Task: estimate the r2SCAN result for Zr$_{6}$AgBi$_{2}$ (P$\bar{6}$2m).
Answer: mean atoms-in-molecules (AIM) basin volume for Zr 19.4 Å^3, mean atoms-in-molecules (AIM) basin volume for Ag 26.4 Å^3 and mean atoms-in-molecules (AIM) basin volume for Bi 32.8 Å^3

Q: What does r2SCAN give for Sc$_{7}$Sn$_{3}$C$_{2}$ (Cmmm)?
A: The mean atoms-in-molecules (AIM) basin volume for Sc is 11.9 Å^3, the mean atoms-in-molecules (AIM) basin volume for Sn is 38.3 Å^3 and the mean atoms-in-molecules (AIM) basin volume for C is 17.2 Å^3.

Q: What does r2SCAN give for La$_{8}$CoIr$_{2}$ (C2/m)?
A: The mean atoms-in-molecules (AIM) basin volume for La is 32.8 Å^3, the mean atoms-in-molecules (AIM) basin volume for Co is 27.5 Å^3 and the mean atoms-in-molecules (AIM) basin volume for Ir is 35.7 Å^3.

Q: What does r2SCAN+U+rVV10 give for Co(PF$_{6}$)$_{2}$ (P$\bar{1}$)?
A: The mean atoms-in-molecules (AIM) basin volume for Co is 9.2 Å^3, the mean atoms-in-molecules (AIM) basin volume for P is 2.2 Å^3 and the mean atoms-in-molecules (AIM) basin volume for F is 12.5 Å^3.

Q: What does r2SCAN give for PdZnAl (I4mm)?
A: The mean atoms-in-molecules (AIM) basin volume for Pd is 20.7 Å^3, the mean atoms-in-molecules (AIM) basin volume for Zn is 13.9 Å^3 and the mean atoms-in-molecules (AIM) basin volume for Al is 8.0 Å^3.

Q: What does r2SCAN give for Th5Sc3 (P4/mmm)?
A: The mean atoms-in-molecules (AIM) basin volume for Th is 37.3 Å^3 and the mean atoms-in-molecules (AIM) basin volume for Sc is 16.9 Å^3.

Q: What does r2SCAN+rVV10 give for C$_{8}$H$_{6}$Br$_{4}$ (P$\bar{1}$)?
A: The mean atoms-in-molecules (AIM) basin volume for C is 9.8 Å^3, the mean atoms-in-molecules (AIM) basin volume for H is 6.0 Å^3 and the mean atoms-in-molecules (AIM) basin volume for Br is 35.0 Å^3.

Q: What does r2SCAN+rVV10 give for C15H11AgCl3N5O3 (P-1)?
A: The mean atoms-in-molecules (AIM) basin volume for Ag is 21.5 Å^3, the mean atoms-in-molecules (AIM) basin volume for C is 9.9 Å^3, the mean atoms-in-molecules (AIM) basin volume for O is 15.2 Å^3, the mean atoms-in-molecules (AIM) basin volume for N is 11.0 Å^3, the mean atoms-in-molecules (AIM) basin volume for H is 5.6 Å^3 and the mean atoms-in-molecules (AIM) basin volume for Cl is 29.0 Å^3.